Computed values

Calculations on HfNbMo2 (P4/mmm) with r2SCAN meta-GGA yield a plasma frequency of 7.01 eV, a rms Fermi velocity of 5.31 ×10⁵ m/s, a resistivity times mean free path of 6.10 ×10⁻¹⁶ Ω m², a lowest plasma frequency of 6.99 eV, a highest plasma frequency of 7.01 eV and a resistivity times mean free path along best axis of 6.07 ×10⁻¹⁶ Ω m².
With r2SCAN meta-GGA, we obtain for Pt3Sn2Ge2 (C2/m) a plasma frequency of 5.29 eV, a rms Fermi velocity of 8.07 ×10⁵ m/s, a resistivity times mean free path of 15.1 ×10⁻¹⁶ Ω m², a lowest plasma frequency of 4.39 eV, a highest plasma frequency of 5.95 eV and a resistivity times mean free path along best axis of 12.6 ×10⁻¹⁶ Ω m².
Calculations on Fe3Ir (P2/m) with r2SCAN meta-GGA yield a plasma frequency of 5.42 eV, a rms Fermi velocity of 6.34 ×10⁵ m/s, a resistivity times mean free path of 11.9 ×10⁻¹⁶ Ω m², a lowest plasma frequency of 5.03 eV, a highest plasma frequency of 5.87 eV and a resistivity times mean free path along best axis of 10.0 ×10⁻¹⁶ Ω m².
With r2SCAN+rVV10, we obtain for AgSn4Se5 (I4/m) a plasma frequency of 3.29 eV, a rms Fermi velocity of 6.16 ×10⁵ m/s, a resistivity times mean free path of 29.3 ×10⁻¹⁶ Ω m², a lowest plasma frequency of 2.74 eV, a highest plasma frequency of 4.17 eV and a resistivity times mean free path along best axis of 18.2 ×10⁻¹⁶ Ω m².
With r2SCAN meta-GGA, we obtain for CrNiRh6 (P4/mmm) a plasma frequency of 6.60 eV, a rms Fermi velocity of 4.94 ×10⁵ m/s, a resistivity times mean free path of 5.90 ×10⁻¹⁶ Ω m², a lowest plasma frequency of 6.40 eV, a highest plasma frequency of 6.70 eV and a resistivity times mean free path along best axis of 5.82 ×10⁻¹⁶ Ω m².
Calculations on MnAgZn3 (Cmcm) with r2SCAN meta-GGA yield a plasma frequency of 4.09 eV, a rms Fermi velocity of 6.44 ×10⁵ m/s, a resistivity times mean free path of 20.5 ×10⁻¹⁶ Ω m², a lowest plasma frequency of 3.17 eV, a highest plasma frequency of 4.61 eV and a resistivity times mean free path along best axis of 16.9 ×10⁻¹⁶ Ω m².
Calculations on Y3InAl (Cmcm) with r2SCAN meta-GGA yield a plasma frequency of 2.65 eV, a rms Fermi velocity of 3.62 ×10⁵ m/s, a resistivity times mean free path of 27.2 ×10⁻¹⁶ Ω m², a lowest plasma frequency of 1.68 eV, a highest plasma frequency of 3.02 eV and a resistivity times mean free path along best axis of 21.5 ×10⁻¹⁶ Ω m².
Calculations on Sc2Pd3Cu4 (C2/m) with r2SCAN meta-GGA yield a plasma frequency of 4.14 eV, a rms Fermi velocity of 4.41 ×10⁵ m/s, a resistivity times mean free path of 13.9 ×10⁻¹⁶ Ω m², a lowest plasma frequency of 3.98 eV, a highest plasma frequency of 4.37 eV and a resistivity times mean free path along best axis of 12.6 ×10⁻¹⁶ Ω m².